Computed values

At the r²SCAN+SOC level, Cd$_2$Si$_2$PSbAs$_2$ (space group C2, monoclinic) shows an electron effective mass of 0.12 mₑ.
According to HSE06 hybrid DFT, GaAlAs2 (space group R-3m) has an atomic volume of 18.6 Å³/atom.
At the DFT-LDA level, NbYO$_4$ (space group I4$_1$/amd, tetragonal) shows an electron effective mass of 0.96 mₑ.
According to HSE06+D3(BJ), LaYO2BrI (space group Imm2) has a bulk modulus of 42 GPa.
According to MS1, MgSn3 (space group I4/mmm) has an enthalpy of formation of -0.06 eV/atom.
According to DFT (PBEsol), InGa2Sb3 (space group I-4m2) (at 1 GPa) has a wavenumber of the lowest-lying optical phonon at the Brillouin zone centre (negative if imaginary) of 39.34 cm-1, a lattice thermal conductivity (κ$_{xx}$ + κ$_{yy}$ + κ$_{zz}$)/3 at 300 K of 11.42 W/m-K, a κ$_L$ perpendicular to c at 300 K of 12.44 W/m-K and a mean κ$_{lat}$ of the monoisotopic crystal at T = 300 K of 11.53 W/m-K.
According to DFT (PBEsol), Sr2OI2 (space group Ibam) (+2% biaxial strain in the (100) plane) has a wavenumber of the lowest-lying optical phonon at the Brillouin zone centre (negative if imaginary) of 47.66 cm-1, an average ε$_∞$ of 4.107 and a long-wavelength index of refraction (isotropic average) of 2.027.
At the DFT (PBEsol) level, AlGaScN$_3$ (space group Imm2, orthorhombic) (under biaxial strain of -3% in the (001) plane) shows an energy relative to the unstrained structure of 30.59 meV/atom and a half-trace of the in-plane stress tensor (compression negative) of -17.10 GPa.
Measurements on unstrained PbS (rocksalt, Fm-3m) find a smallest direct gap of 0.41 eV (300 K, direct). According to r2SCAN meta-GGA, galena (PbS) (space group Fm-3m, cubic) (under biaxial strain of -2% in the (111) plane) has a theoretical minimum direct band gap of 0.570 eV.
At the HSE06 hybrid DFT level, MnK$_2$H$_5$ (space group P4/mmm, tetragonal) (remark: not the ground state; doubtful: it includes the strain energy of another functional's geometry) shows an enthalpy of formation of -0.12 eV/atom.
According to DFT (PBEsol), SnIn$_4$O$_8$ (space group C2/m, monoclinic) (remark: doubtful) has a low-frequency dielectric constant of 11.3.
At the r2SCAN meta-GGA level, SrSeO$_4$ (space group I4$_1$/a, tetragonal) (under biaxial strain of -2.25% in the (001) plane) shows an energy relative to the unstrained structure of 7.053 meV/atom and a half-trace of the in-plane stress tensor (compression negative) of -3.738 GPa.
According to r2SCAN meta-GGA, Al$_3$GaN$_2$P$_2$ (space group Cmm2, orthorhombic) has a crystal density of 3.336 g cm⁻³, a mean nearest-neighbor separation of 2.061 Å, an a-axis lattice constant of 6.956 Å, a b lattice parameter of 7.021 Å, a cell parameter along the c axis of 4.905 Å and a mean P-site bond distance (CN = 5) of 2.512 Å.
At the HSE06 hybrid DFT level, Cd7S3SeTe3 (space group R3m) shows a theoretical band gap of 0.76 eV.
According to WC, Mg$_2$Sr$_4$Sb$_3$As (space group Cm, monoclinic) has an enthalpy of formation of -1.06 eV/atom.
According to HSE06 hybrid DFT, Rh$_2$IrSi$_2$ (space group C2/m, monoclinic) has a mean density of states in a window of roughly ±0.4 eV centred on E$_F$ of 0.187 states/eV per atom and an enthalpy of mixing ΔH$_{mix}$ from the P-3m1 end members Ir$_3$Si$_2$ and Rh$_3$Si$_2$ of 9.562 meV/atom.
According to DFT (PBEsol), Zn$_2$CdBe$_2$S$_5$ (space group R3m, rhombohedral) (under 12 GPa) has an atomic volume of 16.1 Å³/atom.
At the r2SCAN meta-GGA level, MgCu4Sn-type Ni$_4$LaMg shows an intrinsic resistivity at 300 K of 21.4 μΩ-cm.
At the PET-MAD-S 1.6+D3(BJ) (machine-learned potential) level, MgHg3Se4 (space group I-42m) shows an atomic volume of 28.4 Å³/atom.
According to HSE06 hybrid DFT, RbAlBrCl5 (space group P1) (remark: doubtful: it includes the strain energy of another functional's geometry) has an enthalpy of mixing ΔH$_{mix}$ from the P1 end members RbAlBr$_6$ and RbAlCl$_6$ of -53.42 meV/atom.
According to PET-OMat-S (machine-learned potential), NiScLiSi (space group F-43m, cubic) has a G$_{VRH}$ of 75.87 GPa, a Hill-averaged Young's modulus of 186.6 GPa, an elastic tensor component C$_{11}$ of 198.3 GPa, an elastic tensor component C$_{12}$ of 73.54 GPa, an elastic tensor component C$_{44}$ of 86.48 GPa and a VRH Poisson's ratio of 0.230.
According to HSE06 hybrid DFT, Ge$_2$BiSbSe$_5$ (space group Cm, monoclinic) (ε_[100] = +0.5%, uniaxial) has a theoretical band gap of 0.40 eV.
According to r2SCAN meta-GGA, AlSc$_2$N$_3$ (space group I4/mmm, tetragonal) (+2.25% [001] uniaxial strain, lateral dimensions fixed) has a theoretical minimum direct band gap of 0.854 eV.
According to optB88-vdW, Al$_2$Ca$_2$Se$_5$ (space group P-3m1, trigonal) has an atomic volume of 26.4 Å³/atom.
At the DFT (PBEsol) level, NbScO$_4$ (space group C2/m, monoclinic) (under biaxial strain of +1.6% in the (001) plane) (remark: without LO-TO splitting) shows a highest Γ-point phonon frequency of 844 cm-1.
According to DFT (PBEsol), IrRu$_5$MoW (space group Amm2, orthorhombic) has a wavenumber of the lowest-lying optical phonon at the Brillouin zone centre (negative if imaginary) of 114.8 cm-1, an electron-phonon mass enhancement parameter λ of 0.463 and an electronic mean free path at T = 300 K of 5.838 nm.
At the PBEsol+SOC level, Ga$_2$AgPd$_2$ (space group P-3m1, trigonal) shows a theoretical band gap of 0.00 eV.
According to LDA (VWN), NbGe$_2$ (space group I4/mmm, tetragonal) has a mean density of states in a window of roughly ±0.2 eV centred on E$_F$ of 0.321 states/eV per atom and a mean Fermi speed of 6.752 10⁵ m/s.
At the HLE17 level, CuRb$_3$I$_2$ (space group Immm, orthorhombic) shows a theoretical band gap of 2.78 eV.
At the MACE-MPA-0 (machine-learned potential) level, NiCoLa$_2$O$_6$ (space group R-3, rhombohedral) (strained +1.2% in shear between [11-20] and [1-100]) shows a wavenumber of the lowest-lying optical phonon at the Brillouin zone centre (negative if imaginary) of 36.13 cm-1.
According to r2SCAN meta-GGA, SnIn$_2$MgAs$_4$ (space group I-42m, tetragonal) has an atomic volume of 28.1 Å³/atom.
At the SCAN level, VFeCoGa (space group F-43m) shows a net magnetization of 0.25 μB per atom.